| Crystal | Space group | Theory | Atomic volume [Å³ per atom] |
|---|---|---|---|
| ordered ZnS0.5Se0.5 | P3m1, no. 156 | GGA-PBE | 22.0 |